HoAsO4 (I41/amd) was studied in r2SCAN, where its ΔH$_f$ equals -2.7 eV/atom.
Within r2SCAN, InAg (Pm$\bar{3}$m) is found to have a ΔH$_f$ of 0.1 eV/atom.